Within PBEsol, the band of the S-H stretch of SH bonded to Zn (one mode per cell) at the reacting site before the step S-H* + HfCl4 → S-HfCl3* + HCl on zinc-blende ZnS(110), with one H2S for each top Zn, a third of them split into SH and H (1.2 nm² cell) (remark: not checked against measurements; rough, from few k-points) is found to have an IIR per cell (in-plane, x + y) of 12 km/mol. The band of the Si-O stretch of O bonded to Hf and Si (mixed with the Hf-O stretch of O bonded to Hf and Si; one mode per cell) at the reacting site before the step O-HfCl3* + MeNH2 → O-HfCl2(NHMe)* + HCl (earlier: HfCl4 binds at O-H and loses Cl as HCl) on low-cristobalite SiO2(101) (single-silanol coverage: 4.9 nm⁻²) (in-plane cell area of 1.6 nm²) was studied in PBEsol (remark: not checked against measurements), where its IR band intensity per simulation cell (electric field along the surface normal) equals 370 km/mol. The band of the skeletal bend at N bonded to two C and Hf (mixed with the skeletal bend at Hf bonded to five N; 3 modes per cell) at the reacting site after the step N-H* + Hf(NEtMe)4 → N-Hf(NEtMe)3* + HNEtMe on (2×1)-reconstructed Si(100) surface with each dimer capped by one NH2 and one H and all NH2 on the same side of the row (in-plane cell area of 1.2 nm²) was studied in PBEsol (remark: not checked against measurements; the product may have lower forms), where its IR band intensity per simulation cell (electric field along the surface normal) equals 14 km/mol. Within PBEsol, the band of the Hf-O stretch of OH bonded to Hf (mixed with the bend of OH bonded to Hf; 2 modes per cell) at the reacting site before the step O-H* + HfCl4 → O-HfCl3* + HCl on HfO2 (amorphous, surface OH: 6.7 nm⁻²) (in-plane cell area of 1.2 nm²) (remark: not checked against measurements; one small patch, and a learned potential made the glass) is found to have an IR band intensity per simulation cell (electric field along the surface normal) of 58 km/mol. The band of the rock of CH3 bonded to N (mixed with the umbrella of CH3 bonded to Si; the higher in wavenumber of 2 such; one mode per cell) at the reacting site after the step SiMe3(NMe2) → SiMe3* + NMe2* on bare GaAs(110) (1.4 nm² cell) was studied in PBEsol (remark: not checked against measurements; the product may have lower forms), where its IR band intensity per simulation cell (electric field along the surface normal) equals 1.8 km/mol. The band of the torsion of NH2 bonded to Al (mixed with the wag of NH2 bonded to Al; rock of NH2 bonded to Al; one mode per cell) at the reacting site before the step N-H* + MoO2Cl2 → N-MoO2Cl* + HCl on AlN(10-10) passivated with one NH2 group on every outermost Al and one H atom on every outermost N (in-plane cell area of 0.9 nm²) was studied in PBEsol (remark: not checked against measurements; less sure, as it couples to atoms that were held; rough, from few k-points), where its IIR per cell (in-plane, x + y) equals 520 km/mol. Within PBEsol, the band of the antisymmetric N-H stretch of weakly hydrogen-bonded NH2 bonded to Hf and Si (one mode per cell) at the reacting site before the step N-Hf(NH2)(NMe2)2* + NH3 → N-Hf(NH2)2(NMe2)* + HNMe2 (earlier: Hf(NMe2)4 binds at N-H and loses NMe2 as HNMe2, then NH3 replaces the grafted group's NMe2 with NH2, releasing HNMe2) on β-Si3N4(0001) with 6.0 NH2 and 6.0 NH per nm² (1.5 nm² cell) (remark: not checked against measurements; rough, from few k-points) is found to have an IIR per cell (in-plane, x + y) of 36 km/mol. Within rev-vdW-DF2, the band of the antisymmetric Hf-N stretch of N bonded to two C and Hf (mixed with the skeletal bend at N bonded to two C and Hf; rock of CH3 bonded to N; one mode per cell) at the reacting site after the step O-H* + Hf(NMe2)4 → O-Hf(NMe2)3* + HNMe2 on 4H-SiC(0001) with 1 ML of OH atop the surface Si atoms (in-plane cell area of 1.0 nm²) (remark: not checked against measurements; an idealized termination; the product may have lower forms; less sure, as it couples to atoms that were held) is found to have an IR band intensity per simulation cell (electric field along the surface normal) of 0.8 km/mol. Within r²SCAN+rVV10, the band of the Mo-O stretch of OH bonded to Mo (mixed with the bend of OH bonded to Ga; Mo-O stretch of O bonded to Ga and Mo; one mode per cell) at the reacting site after the step O-MoO2Cl* + H2O → O-MoO2(OH)* + HCl (earlier: MoO2Cl2 binds at O-H and loses Cl as HCl) on InGaZnO4 (amorphous, surface OH: 6.9 nm⁻²) (in-plane cell area of 1.2 nm²) (remark: not checked against measurements; one small patch, and a learned potential made the glass; the product may have lower forms) is found to have an IR band intensity per simulation cell (electric field along the surface normal) of 0.4 km/mol. Within r²SCAN+rVV10, the band of the antisymmetric Mo-N stretch of NH2 bonded to two Mo (one mode per cell) at the reacting site before the step NH2* → NH* + H* (earlier: NH2 is adsorbed alone) on bare (110)-oriented Mo (in-plane cell area of 1.1 nm²) (remark: not checked against measurements) is found to have an IR band intensity per simulation cell (electric field along the surface normal) of 0.0 km/mol. The band of the O-C stretch of CH3 bonded to O (one mode per cell) at the reacting site before the step OMe* + H* → MeOH (earlier: MeOH dissociates at a bond to H) on bare (111)-oriented Ir (in-plane cell area of 1.0 nm²) was studied in rev-vdW-DF2 (remark: not checked against measurements), where its IR band intensity per simulation cell (electric field along the surface normal) equals 5.0 km/mol. Within r²SCAN+rVV10, the band of the skeletal bend at Ru bonded to C and 9 Ru (mixed with the skeletal bend at CH2 bonded to C and three Ru; antisymmetric Ru-C stretch of CH2 bonded to C and three Ru; one mode per cell) at the reacting site after the step ZnEt2 → ZnEt* + Et* on bare (0001)-oriented Ru (in-plane cell area of 1.0 nm²) (remark: not checked against measurements; the product may have lower forms) is found to have an IR band intensity per simulation cell (electric field along the surface normal) of 0.0 km/mol. Within rev-vdW-DF2, the band of the scissor of AsH2 bonded to Si (one mode per cell) at the reacting site after the step AsH3(g) → AsH2* + H* (at the two atoms of one dimer (bare Si and bare Si)) on clean Si0.25Ge0.75(001) with the 2×1 reconstruction (in-plane cell area of 2.5 nm²) (remark: not checked against measurements; the product may have lower forms) is found to have an IR band intensity per simulation cell (electric field along the surface normal) of 0.5 km/mol. Within PBEsol, the band of the bend of OH bonded to two Al (mixed with the rock of CH3 bonded to Al; the 4th highest in wavenumber of 4 such; one mode per cell) at the reacting site after the step O-SiMe3* + AlMe3 → O-AlMe2* + SiMe4 (earlier: SiMe3(NMe2) binds at O-H and loses NMe2 as HNMe2) on hydroxylated α-Al2O3(0001) with a bridging OH density of 15.3 nm⁻² (in-plane cell area of 1.4 nm²) (remark: not checked against measurements; the product may have lower forms; less sure, as it couples to atoms that were held) is found to have an IR band intensity per simulation cell (electric field along the surface normal) of 0.4 km/mol. The band of the Ga-N stretch of N bonded to three Ga and Hf (one mode per cell) at the reacting site after the step Hf(NMe2)4 → Hf(NMe2)3* + NMe2* on bare GaN(10-10) surface (in-plane cell area of 1.0 nm²) was studied in rev-vdW-DF2 (remark: not checked against measurements; the product may have lower forms), where its IR band intensity per simulation cell (electric field along the surface normal) equals 39 km/mol. Within rev-vdW-DF2, the band of the umbrella of CH3 bonded to O (one mode per cell) at the reacting site before the step OMe* + H* → MeOH (earlier: MeOH dissociates at a bond to H) on bare (111)-oriented Rh (in-plane cell area of 1.0 nm²) (remark: not checked against measurements) is found to have an IR band intensity per simulation cell (electric field along the surface normal) of 0.1 km/mol. The band of the rock of CH2 bonded to C and N (mixed with the rock of CH3 bonded to C; one mode per cell) at the reacting site after the step Ge-H* + Hf(NEtMe)4 → Ge-NEtMe* + HfH(NEtMe)3 on 2×1-reconstructed (100) face of germanium with one hydrogen atom chemisorbed on every dimer atom (in-plane cell area of 1.3 nm²) was studied in rev-vdW-DF2 (remark: not checked against measurements; the product may have lower forms), where its IR band intensity per simulation cell (electric field along the surface normal) equals 1.2 km/mol. The band of the bend of OH bonded to two Zr (mixed with the antisymmetric Zr-O stretch of OH bonded to two Zr; the 3rd highest in wavenumber of 4 such; 4 modes per cell) on OH-terminated monoclinic ZrO2(001) (7.5 bridging OH nm⁻²) (in-plane cell area of 1.1 nm²) was studied in HSE06-D3(BJ) (remark: not checked against measurements; less sure, as it couples to atoms that were held), where its IR band intensity per simulation cell (electric field along the surface normal) equals 140 km/mol.